{"compound": "W0.476Mo0.524Si2", "space_group": "I4/mmm", "system": "random alloy", "method": "DFT (r2SCAN)", "E_mix [meV atom⁻¹]": -0.9, "regular-solution coefficient of the mixing energy [eV per shared site]": -0.011, "density [g cm⁻³]": 8.02, "excess volume relative to Vegard's law [%]": 0.0}
{"compound": "Ru0.25Ag0.75", "space_group": "P63/mmc, no. 194", "system": "statistically disordered mixed crystal", "method": "DFT (r2SCAN)", "E_mix [meV atom⁻¹]": 348.6, "regular-solution coefficient of the mixing energy [eV per shared site]": 1.859, "density [g cm⁻³]": 10.7, "excess volume relative to Vegard's law [%]": 1.2}
{"compound": "Cd0.5Zn0.5GeP2", "space_group": "I-42d, no. 122", "system": "statistically disordered mixed crystal", "method": "DFT (r2SCAN)", "E_mix [meV atom⁻¹]": 11.9, "regular-solution coefficient of the mixing energy [eV per shared site]": 0.191, "density [g cm⁻³]": 4.38, "excess volume relative to Vegard's law [%]": 0.1}
{"compound": "Ta0.25W0.75", "space_group": "Im-3m, no. 229", "system": "statistically disordered mixed crystal", "method": "DFT (r2SCAN)", "E_mix [meV atom⁻¹]": -78.9, "regular-solution coefficient of the mixing energy [eV per shared site]": -0.421, "density [g cm⁻³]": 18.62, "excess volume relative to Vegard's law [%]": -0.6}
{"compound": "Ru0.5Sc0.5Al", "space_group": "Pm-3m", "system": "random alloy", "method": "DFT (r2SCAN)", "remark": "The cell didn't keep the structure that is given, since its atoms moved up to 1.5 Å from their sites and it was strained by 7%, so its values are those of a distorted form", "E_mix [meV atom⁻¹]": 36.1, "regular-solution coefficient of the mixing energy [eV per shared site]": 0.289, "density [g cm⁻³]": 5.12, "excess volume relative to Vegard's law [%]": 2.0}
{"compound": "Co2MnGe0.75Ga0.25", "space_group": "Fm-3m, no. 225", "system": "statistically disordered mixed crystal", "method": "DFT (r2SCAN)", "E_mix [meV atom⁻¹]": -5.5, "regular-solution coefficient of the mixing energy [eV per shared site]": -0.118, "net spin magnetic moment per atom [μ_B/atom]": 1.21, "density [g cm⁻³]": 8.86, "excess volume relative to Vegard's law [%]": -0.1}
{"compound": "Y1.5Ca0.5Ru2O7", "space_group": "Fd-3m, no. 227", "system": "statistically disordered mixed crystal", "method": "DFT (r2SCAN)", "E_mix [meV atom⁻¹]": -17.8, "regular-solution coefficient of the mixing energy [eV per shared site]": -0.522, "density [g cm⁻³]": 5.92, "excess volume relative to Vegard's law [%]": 0.0}
{"compound": "In0.75Al0.25N", "space_group": "P63mc", "system": "random alloy", "method": "DFT (r2SCAN)", "E_mix [meV atom⁻¹]": 44.6, "regular-solution coefficient of the mixing energy [eV per shared site]": 0.475, "density [g cm⁻³]": 6.29, "excess volume relative to Vegard's law [%]": -0.3}
{"compound": "Al3YC3", "space_group": "R-3m, no. 166", "system": "statistically disordered mixed crystal", "method": "DFT (r2SCAN)", "remark": "The cell didn't keep the structure that is given, since its atoms moved up to 1.2 Å from their sites, so its values are those of a distorted form", "E_mix [meV atom⁻¹]": 96.6, "regular-solution coefficient of the mixing energy [eV per shared site]": 0.902, "density [g cm⁻³]": 3.57, "excess volume relative to Vegard's law [%]": 2.2}
{"compound": "Pb0.938Cr0.062S", "space_group": "Fm-3m, no. 225", "system": "statistically disordered mixed crystal", "method": "r²SCAN+rVV10", "E_mix [meV atom⁻¹]": 28.5, "regular-solution coefficient of the mixing energy [eV per shared site]": 0.973, "density [g cm⁻³]": 7.41, "excess volume relative to Vegard's law [%]": 1.0}
{"compound": "CaV1.5Cr0.5O4", "space_group": "P21/c", "system": "random alloy", "method": "r²SCAN+U", "E_mix [meV atom⁻¹]": 0.9, "regular-solution coefficient of the mixing energy [eV per shared site]": 0.017, "density [g cm⁻³]": 4.66, "excess volume relative to Vegard's law [%]": 0.0}
{"compound": "B0.967Mn0.033N", "space_group": "P63/mmc, no. 194", "system": "statistically disordered mixed crystal", "method": "r²SCAN+rVV10", "remark": "The cell didn't keep the structure that is given, since its atoms moved up to 1.1 Å from their sites, so its values are those of a distorted form", "E_mix [meV atom⁻¹]": 60.8, "regular-solution coefficient of the mixing energy [eV per shared site]": 3.775, "net spin magnetic moment per atom [μ_B/atom]": 0.07, "density [g cm⁻³]": 2.41, "excess volume relative to Vegard's law [%]": 1.3}
{"compound": "Ge0.238Ti0.762O2", "space_group": "P42/mnm", "system": "random alloy", "method": "DFT (r2SCAN)", "E_mix [meV atom⁻¹]": 14.9, "regular-solution coefficient of the mixing energy [eV per shared site]": 0.246, "density [g cm⁻³]": 4.67, "excess volume relative to Vegard's law [%]": 0.3}
{"compound": "Ga0.244In0.756Sb", "space_group": "F-43m, no. 216", "system": "statistically disordered mixed crystal", "method": "r²SCAN+rVV10", "E_mix [meV atom⁻¹]": 9.4, "regular-solution coefficient of the mixing energy [eV per shared site]": 0.102, "density [g cm⁻³]": 5.67, "excess volume relative to Vegard's law [%]": 0.0}
{"compound": "BaZr0.25Nb0.75O3", "space_group": "Pm-3m", "system": "random alloy", "method": "DFT (r2SCAN)", "E_mix [meV atom⁻¹]": 7.4, "regular-solution coefficient of the mixing energy [eV per shared site]": 0.197, "net spin magnetic moment per atom [μ_B/atom]": 0.01, "density [g cm⁻³]": 6.57, "excess volume relative to Vegard's law [%]": 0.0}
{"compound": "Nb2.25Mo0.75B2", "space_group": "P4/mbm", "system": "random alloy", "method": "DFT (r2SCAN)", "E_mix [meV atom⁻¹]": -21.6, "regular-solution coefficient of the mixing energy [eV per shared site]": -0.192, "density [g cm⁻³]": 8.15, "excess volume relative to Vegard's law [%]": -0.1}